Relaxed structures from a DFT study of interstitial Cl at the perfect screw dislocation in Ge (Fd-3m)

They can include metastable forms and reference structures, such as a clean host or a free molecule. Learned potentials proposed many of the starting structures, and made any amorphous part.

The defect in the dipole's cell (ClGe576, net moment 0.9 μB), relaxed in r2SCAN:
577
Lattice="21.2816 -19.7002 2.0054 20.7081 19.7002 -2.014 0 0 16.0607" pbc="T T T"
Ge 30.172 10.252 -0.999
Ge 27.841 9.472 -0.773
Ge 13.867 6.905 -0.665
Ge 13.872 9.365 -0.73
Ge 25.525 6.188 -0.563
Ge 16.19 10.203 -0.585
Ge 23.176 10.286 -0.567
Ge 16.19 12.663 -0.552
Ge 25.488 13.593 -0.607
Ge 18.554 6.136 -0.492
Ge 20.868 6.982 -0.48
Ge 20.859 9.442 -0.523
Ge 23.169 12.748 -0.515
Ge 18.503 13.508 -0.472
Ge 18.585 3.679 -0.346
Ge 18.483 15.967 -0.332
Ge 20.786 16.823 -0.312
Ge 20.715 19.278 -0.059
Ge 14.187 -0.476 0.045
Ge 16.444 0.377 -0.039
Ge 33.98 0.383 -0.043
Ge 40.809 0.406 -0.005
Ge 5.839 0.473 0.089
Ge 25.745 -3.666 0.401
Ge 14.113 -2.939 0.37
Ge 5.715 2.92 0.375
Ge 36.09 3.641 0.409
Ge 28.063 -2.821 0.567
Ge 30.024 0.594 0.633
Ge 33.772 2.808 0.577
Ge 8.049 3.668 0.628
Ge 11.825 -6.297 0.748
Ge 11.835 -3.877 0.666
Ge 8.047 6.147 0.731
Ge 30.461 -6.976 0.878
Ge 31.347 6.977 0.894
Ge 10.362 9.412 1.01
Ge 31.356 9.437 0.96
Ge 9.472 -6.987 1.088
Ge 10.362 6.946 1.091
Ge 32.789 -6.214 1.248
Ge 28.992 6.286 1.225
Ge 12.703 10.174 1.242
Ge 28.972 3.865 1.334
Ge 26.675 10.293 1.282
Ge 26.675 12.761 1.346
Ge 32.811 -3.749 1.373
Ge 7.066 -2.773 1.439
Ge 12.754 2.796 1.403
Ge 15.053 6.102 1.391
Ge 17.366 9.398 1.438
Ge 24.35 9.472 1.422
Ge 15.022 13.473 1.448
Ge 15.072 3.642 1.545
Ge 22.04 6.168 1.535
Ge 17.372 6.939 1.489
Ge 24.355 7.012 1.452
Ge 19.682 10.242 1.484
Ge 19.673 12.7 1.528
Ge 21.986 13.546 1.517
Ge 4.752 -3.639 1.563
Ge 35.13 -2.947 1.6
Ge 26.696 2.918 1.601
Ge 10.755 -0.569 1.672
Ge 19.756 2.856 1.698
Ge 22.061 3.708 1.673
Ge 21.955 16.003 1.663
Ge 35.076 -0.5 1.944
Ge 26.618 0.453 1.907
Ge 17.535 -0.455 2.028
Ge 24.362 -0.402 1.994
Ge 2.29 0.439 1.986
Ge 12.971 0.369 1.962
Ge 19.834 0.402 1.969
Ge 37.366 0.38 2.014
Ge 6.975 -0.341 2.119
Ge 20.044 -16.839 2.274
Ge 22.349 -15.984 2.295
Ge 22.231 -3.701 2.298
Ge 17.592 -2.911 2.271
Ge 24.535 -2.848 2.339
Ge 22.322 -13.526 2.433
Ge 19.954 -7.001 2.437
Ge 22.267 -6.157 2.447
Ge 15.286 -3.756 2.379
Ge 37.274 2.831 2.361
Ge 4.546 3.74 2.388
Ge 17.663 -12.759 2.481
Ge 24.637 -12.686 2.511
Ge 17.651 -10.299 2.53
Ge 24.633 -10.226 2.543
Ge 19.967 -9.459 2.482
Ge 15.3 -6.212 2.522
Ge 15.343 -13.594 2.578
Ge 26.953 -6.924 2.619
Ge 10.625 -2.895 2.611
Ge 12.984 -9.497 2.739
Ge 26.95 -9.382 2.683
Ge 12.988 -7.046 2.742
Ge 29.309 -3.652 2.692
Ge 32.533 3.671 2.703
Ge 29.291 -6.127 2.82
Ge 9.203 3.005 2.761
Ge 32.54 6.134 2.828
Ge 9.105 0.595 3.047
Ge 30.172 10.273 3.023
Ge 33.995 -7.078 3.248
Ge 8.3 -6.127 3.165
Ge 30.02 0.667 3.153
Ge 11.551 6.107 3.169
Ge 8.316 -3.654 3.285
Ge 30.177 3.079 3.292
Ge 11.554 3.638 3.314
Ge 27.83 7.044 3.286
Ge 13.876 9.376 3.296
Ge 27.838 9.498 3.274
Ge 31.619 -2.892 3.359
Ge 13.878 6.916 3.361
Ge 16.196 10.204 3.432
Ge 23.172 10.279 3.446
Ge 25.484 13.579 3.396
Ge 18.547 6.129 3.522
Ge 25.515 6.208 3.461
Ge 20.862 6.976 3.532
Ge 20.855 9.435 3.49
Ge 16.193 12.661 3.463
Ge 23.166 12.738 3.497
Ge 18.505 13.51 3.546
Ge 36.299 -3.769 3.6
Ge 3.549 -2.837 3.632
Ge 16.262 2.818 3.616
Ge 25.521 3.75 3.592
Ge 38.603 -2.915 3.703
Ge 23.22 2.896 3.707
Ge 18.574 3.67 3.667
Ge 18.486 15.969 3.687
Ge 20.788 16.824 3.71
Ge 27.894 -0.345 3.903
Ge 38.571 -0.458 3.96
Ge 3.383 -0.393 3.982
Ge 20.98 -0.424 4.01
Ge 16.308 0.372 3.984
Ge 23.253 0.441 3.976
Ge 33.976 0.385 4.017
Ge 40.861 0.404 4.001
Ge 20.72 19.278 3.991
Ge 13.989 -0.49 4.097
Ge 5.64 0.459 4.067
Ge 23.523 -16.808 4.275
Ge 18.876 -16.024 4.321
Ge 18.757 -3.733 4.297
Ge 21.06 -2.878 4.271
Ge 31.765 -0.569 4.319
Ge 18.787 -6.19 4.438
Ge 25.735 -3.646 4.413
Ge 14.113 -2.938 4.385
Ge 5.714 2.921 4.391
Ge 36.077 3.651 4.428
Ge 18.839 -13.564 4.465
Ge 25.808 -13.504 4.521
Ge 21.154 -12.72 4.453
Ge 21.141 -10.26 4.493
Ge 23.46 -9.419 4.535
Ge 16.474 -7.028 4.518
Ge 23.449 -6.957 4.481
Ge 28.049 -2.781 4.541
Ge 14.166 -12.779 4.634
Ge 16.48 -9.486 4.554
Ge 25.767 -6.112 4.578
Ge 11.78 -3.687 4.642
Ge 33.761 2.808 4.589
Ge 28.129 -12.69 4.694
Ge 14.165 -10.325 4.697
Ge 28.129 -10.233 4.706
Ge 11.781 -6.165 4.749
Ge 7.993 3.856 4.683
Ge 8.002 6.275 4.761
Ge 30.467 -6.993 4.891
Ge 31.349 6.972 4.903
Ge 30.459 -9.454 4.963
Ge 10.367 9.419 5.022
Ge 31.354 9.434 4.972
Ge 9.466 -6.963 5.115
Ge 10.358 6.96 5.098
Ge 32.821 -6.3 5.223
Ge 32.836 -3.877 5.302
Ge 29.017 6.215 5.256
Ge 12.7 10.188 5.271
Ge 26.655 10.324 5.305
Ge 7.076 -2.814 5.421
Ge 28.995 3.76 5.368
Ge 15.052 6.087 5.414
Ge 24.342 9.477 5.442
Ge 26.657 12.778 5.37
Ge 12.765 2.758 5.452
Ge 17.372 6.932 5.508
Ge 24.342 7.019 5.474
Ge 17.367 9.394 5.456
Ge 19.685 10.239 5.501
Ge 19.678 12.699 5.544
Ge 15.023 13.473 5.462
Ge 21.994 13.548 5.533
Ge 4.758 -3.66 5.566
Ge 35.116 -2.943 5.598
Ge 26.684 2.938 5.607
Ge 15.081 3.62 5.572
Ge 22.03 6.174 5.553
Ge 9.072 0.549 5.689
Ge 19.747 2.859 5.713
Ge 22.051 3.716 5.691
Ge 21.966 16.008 5.678
Ge 35.186 -0.481 5.927
Ge 26.733 0.484 5.879
Ge 17.529 -0.457 5.999
Ge 6.855 -0.388 5.984
Ge 24.445 -0.389 5.995
Ge 19.809 0.404 5.967
Ge 37.446 0.376 6.01
Ge 12.855 0.324 6.128
Ge 2.305 0.436 6.058
Ge 20.056 -16.843 6.288
Ge 22.359 -15.993 6.308
Ge 22.233 -3.692 6.315
Ge 17.584 -2.911 6.28
Ge 22.33 -13.534 6.448
Ge 15.281 -3.759 6.4
Ge 24.539 -2.837 6.357
Ge 37.284 2.822 6.361
Ge 4.546 3.739 6.402
Ge 17.662 -12.752 6.497
Ge 24.644 -12.693 6.526
Ge 17.652 -10.293 6.547
Ge 19.969 -9.454 6.501
Ge 19.956 -6.996 6.456
Ge 15.3 -6.216 6.531
Ge 22.27 -6.151 6.463
Ge 15.343 -13.589 6.601
Ge 24.632 -10.236 6.557
Ge 26.946 -6.958 6.624
Ge 9.203 2.873 6.629
Ge 12.978 -9.49 6.723
Ge 26.957 -9.423 6.69
Ge 12.979 -7.031 6.707
Ge 29.265 -3.677 6.663
Ge 32.507 3.65 6.712
Ge 29.27 -6.145 6.82
Ge 10.627 -3.022 6.775
Ge 32.524 6.122 6.842
Ge 31.728 -0.624 6.928
Ge 30.17 10.264 7.036
Ge 10.726 -0.613 7.062
Ge 8.279 -6.122 7.192
Ge 31.613 -3.036 7.217
Ge 11.53 6.106 7.178
Ge 33.991 -7.062 7.277
Ge 8.277 -3.655 7.334
Ge 30.174 2.95 7.345
Ge 11.513 3.633 7.298
Ge 27.82 7.061 7.268
Ge 13.872 9.364 7.309
Ge 27.832 9.504 7.27
Ge 13.867 6.904 7.373
Ge 16.191 10.202 7.447
Ge 25.489 13.592 7.43
Ge 18.555 6.137 7.543
Ge 25.514 6.209 7.472
Ge 20.86 9.442 7.512
Ge 23.176 10.287 7.468
Ge 16.19 12.661 7.478
Ge 23.17 12.748 7.519
Ge 36.295 -3.771 7.591
Ge 3.571 -2.842 7.641
Ge 16.282 2.824 7.646
Ge 25.52 3.753 7.612
Ge 20.869 6.983 7.556
Ge 18.504 13.506 7.56
Ge 38.596 -2.915 7.718
Ge 23.218 2.898 7.718
Ge 18.586 3.68 7.691
Ge 18.482 15.965 7.698
Ge 20.786 16.822 7.721
Ge 33.852 0.327 7.876
Ge 38.56 -0.46 7.99
Ge 3.526 -0.394 8.014
Ge 20.961 -0.422 8.012
Ge 27.778 -0.396 7.958
Ge 16.448 0.379 7.999
Ge 23.253 0.44 7.96
Ge 40.834 0.406 8.027
Ge 20.715 19.277 7.981
Ge 14.19 -0.474 8.081
Ge 5.842 0.472 8.122
Ge 29.975 0.6 8.098
Ge 23.522 -16.807 8.303
Ge 18.879 -16.021 8.33
Ge 18.752 -3.727 8.311
Ge 21.056 -2.876 8.286
Ge 25.729 -3.669 8.422
Ge 14.115 -2.937 8.403
Ge 5.716 2.92 8.407
Ge 36.072 3.626 8.423
Ge 18.842 -13.564 8.476
Ge 25.811 -13.504 8.546
Ge 21.156 -12.721 8.463
Ge 21.142 -10.263 8.505
Ge 23.459 -9.423 8.548
Ge 16.465 -7.029 8.535
Ge 23.445 -6.965 8.495
Ge 18.78 -6.186 8.453
Ge 28.04 -2.816 8.549
Ge 14.149 -12.769 8.648
Ge 16.474 -9.488 8.57
Ge 25.764 -6.131 8.585
Ge 33.757 2.758 8.559
Ge 14.147 -10.302 8.709
Ge 11.836 -3.873 8.697
Ge 8.049 3.669 8.659
Ge 28.124 -12.671 8.761
Ge 28.125 -10.219 8.751
Ge 11.827 -6.292 8.78
Ge 8.047 6.148 8.762
Ge 30.461 -6.99 8.894
Ge 31.352 6.979 8.919
Ge 30.463 -9.452 8.977
Ge 10.361 9.416 9.039
Ge 31.358 9.438 8.989
Ge 9.472 -6.979 9.121
Ge 10.362 6.949 9.122
Ge 32.792 -6.227 9.23
Ge 28.996 6.294 9.249
Ge 32.816 -3.77 9.292
Ge 28.983 3.876 9.333
Ge 12.694 10.196 9.273
Ge 26.675 10.297 9.332
Ge 12.754 2.798 9.436
Ge 15.052 6.105 9.428
Ge 26.675 12.763 9.388
Ge 7.067 -2.773 9.472
Ge 17.372 6.941 9.523
Ge 24.355 7.017 9.495
Ge 17.364 9.4 9.472
Ge 24.349 9.475 9.46
Ge 19.681 10.242 9.518
Ge 15.015 13.476 9.474
Ge 4.753 -3.641 9.598
Ge 35.123 -2.955 9.599
Ge 26.704 2.933 9.611
Ge 15.072 3.644 9.581
Ge 22.041 6.169 9.573
Ge 19.671 12.701 9.561
Ge 21.984 13.546 9.551
Ge 10.755 -0.568 9.705
Ge 19.76 2.857 9.736
Ge 22.066 3.709 9.716
Ge 21.953 16.003 9.696
Ge 35.051 -0.503 9.865
Ge 26.622 0.468 9.906
Ge 24.367 -0.396 10.018
Ge 2.291 0.438 10.023
Ge 12.971 0.37 9.995
Ge 19.838 0.404 10.019
Ge 37.35 0.377 9.995
Ge 17.539 -0.454 10.07
Ge 6.975 -0.341 10.153
Ge 20.048 -16.841 10.304
Ge 22.351 -15.985 10.326
Ge 22.232 -3.699 10.328
Ge 17.594 -2.911 10.306
Ge 15.287 -3.755 10.412
Ge 24.536 -2.843 10.365
Ge 37.26 2.826 10.377
Ge 4.546 3.741 10.42
Ge 22.322 -13.527 10.464
Ge 17.657 -12.764 10.508
Ge 24.636 -12.689 10.541
Ge 19.966 -9.461 10.512
Ge 19.954 -7.001 10.468
Ge 22.268 -6.157 10.477
Ge 15.336 -13.605 10.601
Ge 17.648 -10.303 10.559
Ge 24.631 -10.23 10.572
Ge 26.945 -6.935 10.642
Ge 15.301 -6.211 10.554
Ge 10.625 -2.893 10.643
Ge 30.04 0.628 10.619
Ge 26.947 -9.39 10.711
Ge 29.27 -3.683 10.677
Ge 32.55 3.65 10.684
Ge 12.985 -9.494 10.768
Ge 12.989 -7.044 10.773
Ge 29.283 -6.15 10.833
Ge 9.202 3.006 10.793
Ge 32.544 6.117 10.848
Ge 9.104 0.597 11.08
Ge 30.176 10.265 11.056
Ge 8.3 -6.126 11.2
Ge 30.214 2.985 11.228
Ge 11.55 6.112 11.201
Ge 33.978 -7.047 11.272
Ge 8.316 -3.653 11.318
Ge 31.615 -3.031 11.278
Ge 11.553 3.642 11.346
Ge 27.851 7.01 11.331
Ge 13.867 9.395 11.328
Ge 27.848 9.475 11.314
Ge 13.873 6.93 11.393
Ge 25.483 13.582 11.432
Ge 31.885 -0.615 11.544
Ge 25.527 6.199 11.495
Ge 20.855 9.436 11.523
Ge 16.191 10.212 11.463
Ge 23.171 10.279 11.482
Ge 16.185 12.67 11.494
Ge 23.166 12.739 11.53
Ge 36.289 -3.766 11.61
Ge 16.263 2.817 11.648
Ge 25.549 3.741 11.626
Ge 18.547 6.13 11.555
Ge 20.862 6.977 11.567
Ge 18.499 13.515 11.576
Ge 38.592 -2.912 11.727
Ge 3.547 -2.837 11.665
Ge 23.243 2.892 11.743
Ge 18.575 3.67 11.701
Ge 18.475 15.975 11.716
Ge 20.779 16.827 11.739
Ge 28.001 -0.35 11.82
Ge 38.524 -0.455 11.979
Ge 3.382 -0.393 12.017
Ge 16.306 0.371 12.02
Ge 23.302 0.438 12.026
Ge 34.036 0.409 11.979
Ge 40.83 0.402 12.029
Ge 20.699 19.28 12.02
Ge 13.988 -0.491 12.129
Ge 21.014 -0.421 12.053
Ge 5.639 0.46 12.101
Ge 23.524 -16.808 12.307
Ge 18.867 -16.028 12.346
Ge 18.764 -3.732 12.33
Ge 21.07 -2.877 12.306
Ge 25.748 -3.64 12.434
Ge 14.112 -2.939 12.417
Ge 5.714 2.922 12.423
Ge 18.834 -13.567 12.493
Ge 21.151 -12.721 12.482
Ge 21.141 -10.26 12.523
Ge 16.476 -7.029 12.549
Ge 23.454 -6.955 12.51
Ge 18.79 -6.19 12.469
Ge 28.071 -2.776 12.546
Ge 36.069 3.645 12.454
Ge 25.809 -13.502 12.552
Ge 16.48 -9.488 12.583
Ge 23.461 -9.418 12.565
Ge 25.776 -6.109 12.605
Ge 33.743 2.816 12.608
Ge 14.165 -12.785 12.658
Ge 28.131 -12.687 12.725
Ge 14.165 -10.33 12.725
Ge 28.13 -10.228 12.737
Ge 11.78 -3.689 12.674
Ge 7.993 3.859 12.714
Ge 11.781 -6.168 12.781
Ge 8.003 6.279 12.793
Ge 30.459 -6.983 12.919
Ge 31.36 6.946 12.929
Ge 30.46 -9.446 12.993
Ge 31.356 9.414 13
Ge 9.467 -6.968 13.147
Ge 10.357 6.968 13.13
Ge 10.365 9.429 13.055
Ge 32.802 -6.252 13.253
Ge 32.833 -3.808 13.334
Ge 29.056 6.112 13.28
Ge 12.692 10.218 13.303
Ge 26.66 10.314 13.335
Ge 29.071 3.614 13.407
Ge 15.05 6.088 13.439
Ge 26.659 12.77 13.401
Ge 7.074 -2.813 13.453
Ge 12.763 2.758 13.481
Ge 17.369 6.935 13.537
Ge 24.35 7.01 13.505
Ge 17.364 9.397 13.485
Ge 24.345 9.47 13.472
Ge 19.682 10.242 13.53
Ge 15.016 13.481 13.497
Ge 4.757 -3.659 13.599
Ge 35.127 -2.952 13.628
Ge 26.723 2.911 13.638
Ge 15.079 3.621 13.599
Ge 22.035 6.17 13.583
Ge 19.675 12.702 13.572
Ge 21.991 13.551 13.562
Cl 30.907 -0.028 13.654
Ge 9.071 0.55 13.72
Ge 19.755 2.857 13.742
Ge 22.061 3.711 13.721
Ge 21.963 16.011 13.706
Ge 26.895 0.465 13.901
Ge 17.536 -0.459 14.028
Ge 35.118 -0.504 13.958
Ge 6.856 -0.388 14.015
Ge 24.555 -0.389 14.03
Ge 19.82 0.402 13.997
Ge 37.391 0.376 14.041
Ge 2.291 0.437 14.087
Ge 12.851 0.324 14.157
Ge 20.047 -16.845 14.316
Ge 22.353 -15.994 14.337
Ge 22.252 -3.688 14.346
Ge 17.586 -2.913 14.31
Ge 15.282 -3.762 14.43
Ge 24.567 -2.837 14.391
Ge 37.271 2.825 14.393
Ge 4.543 3.74 14.432
Ge 22.327 -13.534 14.477
Ge 17.659 -12.755 14.527
Ge 19.97 -9.453 14.531
Ge 19.961 -6.994 14.487
Ge 22.278 -6.148 14.494
Ge 15.339 -13.593 14.628
Ge 24.643 -12.692 14.556
Ge 17.652 -10.295 14.577
Ge 24.633 -10.233 14.587
Ge 15.3 -6.219 14.56
Ge 26.959 -9.418 14.721
Ge 12.979 -7.038 14.737
Ge 26.948 -6.951 14.657
Ge 29.253 -3.662 14.707
Ge 9.203 2.874 14.659
Ge 12.978 -9.499 14.753
Ge 10.626 -3.023 14.805
Ge 32.511 3.63 14.767
Ge 29.273 -6.136 14.855
Ge 32.523 6.11 14.883
Ge 10.724 -0.614 15.092
Ge 8.279 -6.125 15.222
Ge 11.53 6.107 15.206
Ge 33.972 -7.02 15.319
Ge 31.612 -3.097 15.322
Ge 11.513 3.633 15.328
Ge 27.84 7.016 15.278
Ge 8.276 -3.657 15.363
Ge 30.22 2.851 15.487
Ge 36.288 -3.764 15.641
Ge 25.54 3.73 15.64
Ge 3.567 -2.838 15.669
Ge 16.281 2.822 15.67
Ge 23.231 2.889 15.745
Ge 38.59 -2.909 15.752
Ge 31.815 -0.719 15.761
Ge 38.523 -0.455 16.026
Ge 3.522 -0.391 16.039
Ge 20.987 -0.423 16.031
Ge 23.293 0.432 15.975
Ge 27.882 -0.396 16.08
Ge 23.518 -16.805 16.331
Ge 18.756 -3.727 16.339
Ge 21.064 -2.877 16.313
Ge 18.872 -16.024 16.359
Ge 18.838 -13.565 16.506
Ge 21.153 -12.722 16.492
Ge 21.143 -10.263 16.536
Ge 23.449 -6.963 16.528
Ge 18.781 -6.186 16.482
Ge 25.811 -13.502 16.576
Ge 16.474 -9.49 16.6
Ge 23.46 -9.422 16.579
Ge 16.466 -7.03 16.565
Ge 25.769 -6.127 16.622
Ge 14.149 -12.778 16.682
Ge 14.146 -10.308 16.74
Ge 28.124 -12.667 16.792
Ge 28.126 -10.213 16.784
Ge 30.463 -9.443 17.013
